Simulation summary

Within r²SCAN, Sr4Sb2S (I4/mmm) is found to have a direction-averaged hole mass mh (harmonic mean) of 0.379 m_0, a G_Hill of 19.59 GPa, a VRH-averaged elastic modulus E of 49.76 GPa, a Poisson's ratio (Voigt–Reuss–Hill average) of 0.270 and a longitudinal sound velocity vl (polycrystalline) of 3.939 km s⁻¹.

Ba3Ti2O7 (Imm2) (-3% biaxial strain in the (010) plane, other dimensions held) was studied in r²SCAN (remark: doubtful), where its direction-averaged hole mass mh (harmonic mean) equals 0.754 m_0.

Pb5CdSeTe5 (P3m1) ((0001) in-plane biaxial strain of -2.4%) was studied in SCAN+rVV10, where its direction-averaged hole mass mh (harmonic mean) equals 0.165 m_0.

Within SCAN, ZrSn2SSe5 (P3m1) is found to have a direction-averaged hole mass mh (harmonic mean) of 0.686 m_0.

Within r2SCAN+D3(BJ)-ATM, C4H10N2O4 (Pccn) (remark: doubtful) is found to have a direction-averaged hole mass mh (harmonic mean) of 6.717 m_0.

Within LDA, CFN (Imm2) (at 2 GPa) is found to have a direction-averaged hole mass mh (harmonic mean) of 2.333 m_0.

Within rev-vdW-DF2, SnGe2O3 (P21/m) is found to have a direction-averaged hole mass mh (harmonic mean) of 0.763 m_0.

Within r²SCAN, YAl5B2N8 (P3m1) is found to have a direction-averaged hole mass mh (harmonic mean) of 0.864 m_0.

CsRb2MnO4 (I-4) was studied in PBEsol (remark: doubtful), where its direction-averaged hole mass mh (harmonic mean) equals 5.520 m_0.

ZnSiPAs (Cc) was studied in TASK, where its direction-averaged hole mass mh (harmonic mean) equals 0.256 m_0.

CoGa2SSe3 (P1) was studied in TASK (remark: not the ground state; doubtful), where its direction-averaged hole mass mh (harmonic mean) equals 1.690 m_0.

MgZn4Se4Te (Imm2) ((001) plane strained biaxially by -3.6%, remaining dimensions unchanged) was studied in r²SCAN (remark: doubtful), where its direction-averaged hole mass mh (harmonic mean) equals 0.365 m_0.

Sr2Ca2Sb2S (I4/mmm) (+6.75% shear deformation between [001] and [110]) was studied in MS-PBEl, where its direction-averaged hole mass mh (harmonic mean) equals 0.359 m_0, its energy difference ΔE with respect to the unstrained lattice equals 9.106 meV atom⁻¹ and its tangential stress equals 1.264 GPa.

Within r²SCAN, a sheet of bismuthyl iodide (BiOI) (both in-plane lattice constants changed by +0.75%) is found to have a direction-averaged hole mass mh (harmonic mean) of 0.510 m_0, an energy difference ΔE with respect to the unstrained lattice of 0.938 meV atom⁻¹ and a mean in-plane 2D stress (positive = tensile) of 0.914 N/m.

Within optB88-vdW, C8H18N2Se4 (C2/m) is found to have a direction-averaged hole mass mh (harmonic mean) of 2.636 m_0.

CsRbPb2Br6 (P4/mmm) was studied in revTPSS, where its direction-averaged hole mass mh (harmonic mean) equals 0.171 m_0.

Within HSE06+D3, CO2 (Pbcn) (at 4 GPa) (remark: doubtful) is found to have a direction-averaged hole mass mh (harmonic mean) of 2.272 m_0.

HgAl4As4S (R3m) was studied in r²SCAN, where its direction-averaged hole mass mh (harmonic mean) equals 0.267 m_0.

Within LDA, Cs3PoF (Pm-3m) is found to have a direction-averaged hole mass mh (harmonic mean) of 0.391 m_0, a G_Hill of 13.23 GPa, a VRH-averaged elastic modulus E of 34.01 GPa, an elastic stiffness coefficient c11 of 49.01 GPa and an elastic stiffness coefficient c12 of 15.21 GPa.

Within r²SCAN, CH2ClI (Pna21) (+1% biaxial strain in the (001) plane, other dimensions held) is found to have a direction-averaged hole mass mh (harmonic mean) of 2.814 m_0.

Within LDA, KSnAs (P63mc) ((10-10) in-plane biaxial strain of -2%) is found to have a direction-averaged hole mass mh (harmonic mean) of 0.259 m_0, an energy difference ΔE with respect to the unstrained lattice of 4.735 meV atom⁻¹ and a mean in-plane normal stress in the tension-positive convention of -1.326 GPa.

C6H12N2PdS4 (P-1) (at 4.5 GPa) was studied in r2SCAN+D3(BJ), where its direction-averaged hole mass mh (harmonic mean) equals 1.993 m_0.

Nb3TeBr7 (P3m1) (at the lattice parameters of Nb3TeI7) was studied in r2SCAN+D3(BJ) (remark: doubtful), where its direction-averaged hole mass mh (harmonic mean) equals 2.893 m_0.

RbPaF6 (Cmme) (at 2.5 GPa) was studied in rVV10 (remark: doubtful: two programs disagree under rVV10), where its direction-averaged hole mass mh (harmonic mean) equals 5.295 m_0.

Sc4In3N7 (I4/mmm) ((001) plane strained biaxially by +1%, remaining dimensions unchanged) was studied in r²SCAN, where its direction-averaged hole mass mh (harmonic mean) equals 0.517 m_0, its energy difference ΔE with respect to the unstrained lattice equals 3.043 meV atom⁻¹ and its mean in-plane normal stress in the tension-positive convention equals 4.403 GPa.

Pb2CdBeTe4 (P3m1) was studied in r2SCAN+rVV10, where its direction-averaged hole mass mh (harmonic mean) equals 0.502 m_0.

Within PBEsol, Na2InFeO4 (P2/m) (remark: doubtful) is found to have a direction-averaged hole mass mh (harmonic mean) of 1.616 m_0.

SrPb5Te6 (C2/m) ((001) in-plane biaxial strain of +1.5%) was studied in PBEsol, where its direction-averaged hole mass mh (harmonic mean) equals 0.202 m_0, its energy difference ΔE with respect to the unstrained lattice equals 2.532 meV atom⁻¹ and its mean in-plane normal stress in the tension-positive convention equals 0.796 GPa.

Sc7AlN8 (Imm2) (at 8 GPa) was studied in PBEsol, where its direction-averaged hole mass mh (harmonic mean) equals 0.351 m_0.

LaLiCdAs2 (P3m1) was studied in SCAN, where its direction-averaged hole mass mh (harmonic mean) equals 0.251 m_0.

Ba2N6BrF (Pm) was studied in MS0 (remark: doubtful), where its direction-averaged hole mass mh (harmonic mean) equals 6.456 m_0.

Within rSCAN, Mg2YBiO6 (R3) (remark: doubtful) is found to have a direction-averaged hole mass mh (harmonic mean) of 3.695 m_0.